At the r2SCAN+rVV10 level, rhombohedral sodium erbium yttrium selenide Na$_4$Er$_3$YSe$_8$ [R$\bar{3}$m, rhombohedral] shows an energy of formation of -2.0 eV/atom.